Compound; Symmetry; Case; Theory; Remark; Result
LiAlSi2O6; C2/c; F on O's site, site 8f at 0.13 0.27 0.7, in the growth that favours it most; r²SCAN with HSE06 band edges; -; defect formation enthalpy with the Fermi energy at midgap 0.50 eV
Sr₃W₂O₉; C2/c, No. 15; substitutional fluorine on the oxygen site, site 8f at 0.12 0.48 0.91; r²SCAN with HSE06 band edges; further charges may be stable; "number of unpaired electrons per defect of charge +1 0.00; number of unpaired electrons per defect of charge 0 1"
Al₃TiN₄; Pm3̄m, No. 221; neutral vacant aluminum site, Al-rich; r²SCAN; -; formation enthalpy -0.70 eV
HfGe₂O₆; C2/c, No. 15; (1 0 0) face, outermost layer O, subsurface O and Ge, from the bulk band edges; HSE06; -; E_vac − E_CBM 3.37 eV